Simulation summary

1. TiN(001) on NbSi2(11−21) (C40 structure): r2SCAN+rVV10 work of separation 1.91 J/m², work of adhesion (at most twice the metal's surface energy) 1.91 J/m², contact angle 86 degrees, spacing 1.98 Å
2. Y<sub>3</sub>Cd gate electrode on amorphous ZrO<sub>2</sub>: r2SCAN (remark: a learned potential made the glass) work function of the parted electrode 3.085 eV
3. Sb(0001)/TaN-terminated Ta<sub>2</sub>N(11−21) stack: r2SCAN+rVV10 work of separation 1.56 J/m², contact angle 0 degrees, spacing 2.24 Å
4. rhombohedral BaNiF<sub>6</sub>(10-10)/monoclinic HfZrO<sub>4</sub>(001) [ferroelectric hafnia (100)] heterointerface: r2SCAN+rVV10 with HSE06 band edges valence offset (film less substrate) -2.43 eV, conduction offset (film less substrate) -4.17 eV
5. film of Ti<sub>3</sub>Cu<sub>4</sub> on ZnTe(001): r2SCAN interface energy 0.31 J/m²
6. film of Sm on 3C-SiC(110): r2SCAN interface energy 1.16 J/m²
7. amorphous Nb<sub>0.8</sub>Mg<sub>0.2</sub>O<sub>1.6</sub>N<sub>0.4</sub> gate dielectric on GaN: r2SCAN with hybrid band edges (remark: a learned potential made the glass) hole barrier 0.242 eV
8. amorphous Hf0.6In0.4O1.8 on GaN: dielectric-dependent PBE0 (remark: a learned potential made the glass) calculated insulator gap 4.527 eV
9. film of orthorhombic SrHfO<sub>3</sub>(001) on cubic NiAl(110): r2SCAN+rVV10 (remark: an idealized interface; this method failed its lab check) inverse interface capacitance with frozen ions 0.7 m²/F, added equivalent oxide thickness with frozen ions 0.2 Å
10. TiN(001)/HfSiO<sub>4</sub>(100) stack: r2SCAN+rVV10 spacing 2.09 Å
11. crystalline HfYC<sub>2</sub> gate electrode on amorphous ZrO<sub>2</sub>, with 2 interfacial O atoms per nm²: r2SCAN (remark: a learned potential made the glass; this method failed its lab check) effective work function 3.574 eV
12. P-62m TaN(10-10) on I-42m Cu2CdSnS4(103): r2SCAN+rVV10 shortest distance across 2.13 Å, interface dipole -1.33 eV